Computed values

| formula | symmetry | case | functional | remark | result |
|---|---|---|---|---|---|
| single Cu adatom at a B-type step on Cu(111) with Mg in every other edge site | - | - | r2SCAN+rVV10 | the adatom is metastable, as it's lower once it enters or rearranges the surface; the added element's arrangement is assumed | nearest-neighbour distance to Cu at the foot of the step 2.33 Å; AIM atomic charge at the step's foot -0.24 e; absolute value of the Hirshfeld magnetic moment at the step's foot 0.00 μB |
| GaEt3 adsorbed on amorphous InGaZnO4 with 6.9 OH per nm² | - | coverage 0.86 per nm², intact | rev-vdW-DF2//r2SCAN+rVV10 | not checked against measurements; one small patch, and a learned potential made the glass; the surface is metastable, as it has a lower form | energy of adsorption, negative when adsorption is favorable -1.24 eV |
| monoclinic hafnium(IV) oxide | P2$_{1}$/c, monoclinic | oxygen-site vacancy, charge -1, spin 1/2, on the O site with 4 Hf at a mean 2.20 Å, about C1 symmetry, nucleus: Hf with 7 O at 2.04 to 2.26 Å, 5.75 Å from the atom with the most spin | r2SCAN on HSE06 geometries | hardly checked against measurements for such a metal; the orbital term is left out, and may be large; the isotropic part lacks core polarization | isotropic hyperfine coupling constant of ¹⁷⁷Hf 18.5 MHz; b(¹⁷⁷Hf) in A∥ = a + 2b -0.50 MHz |
| Gd substituting for Hf at the 180° domain wall on (010) in ferroelectric orthorhombic (Pca2_1) HfO$_{2}$ | - | with the tetragonal pattern reversed and the polar layers in register, which is locally Pbca, charge -1, defect at (0, 0, 0) of the non-polar parent's cell, one defect per 53 Å² of wall, wall moving with oxygen crossing the cation plane | r2SCAN+rVV10 | not checked against measurements | barrier to domain-wall motion in the defect-free reference, same wall area 0.826 eV |